Y2Zr2O7 [P1] by HSE06 → calculated bandgap 5.5 eV
Ir6MnMo [P-6m2], double counting: fixed, bands: r2scan, kelvin: 600 by r2SCAN+DMFT at 600 K with a fixed double counting, paramagnetic → DMFT gap in the paramagnetic phase 0.0 eV, DMFT instantaneous local magnetic moment 2.81 μB
Ga2Si [Pmma] by r2SCAN → ρ_calc 4.95 g/cc, E_hull (compound itself excluded from the hull) 108 meV/atom, cohesive energy per atom 3.34 eV per atom, total DOS at the Fermi energy 0.25 per eV per atom
BaPdSc2O6 [P63/mcm] by r2SCAN+rVV10 → ρ_calc 4.53 g/cc, E_hull (compound itself excluded from the hull) 74 meV/atom, cohesive energy per atom 5.96 eV per atom
Y10NiAl3 [P63/mmc] by r2SCAN (remark: the magnetic order is undecided) → max. atomic moment 0.15 μB, saturation magnetisation μ_0M_s 0.07 T, absolute spin polarisation at the Fermi level 9 %
RuFe3Y2(21-31) slab [R-3m] by r2SCAN → workfunction 3.2 eV
CsK2NaGe2Si2 [Pnma] by r2SCANh → formation energy per atom -0.2 eV per atom
La2SbO5 [P-1] by r2SCAN+rVV10 → calculated minimum vertical gap between the valence and conduction bands 2.66 eV
Al2MnCaO6 [P21/c] by r2SCAN+U → calculated bandgap 2.8 eV
Mo2SrO7 [Cmc21] by r2SCAN → net spin moment 0.0 Bohr magnetons per atom
KAgF4 [Cmcm] by HSE06 → calculated bandgap 4.2 eV
TcGaLaBaO6 [R3] by HSE06 → max. atomic moment 1.66 μB, saturation magnetisation μ_0M_s 0.14 T, energy of the lowest non-ferromagnetic order relative to the ferromagnetic state -118 meV per magnetic atom